Calculated properties

formula & symmetry & case & functional & azimuthally averaged tensile surface stress [N/m] \\
\hline
CePtAl$_{4}$Ge$_{2}$(10-14) surface & R-3m, rhombohedral & Al termination above Al and Ge & r2SCAN & 0.7 \\
MgAl$_{2}$(103) surface & I4$_{1}$/amd, tetragonal & MgAl$_{2}$ termination above MgAl$_{2}$, pattern: 1 of 2 that end so & r2SCAN & 1.2 \\
tetragonal B2 Co2 Er1 (1 0 1) surface & I4/mmm, no. 139 & B termination above Co & r2SCAN & 1.2 \\
SrCu(OH)$_{4}$·H$_{2}$O(100) surface & P2/c, monoclinic & half a plane of O termination above H and H & r2SCAN & 0.2 \\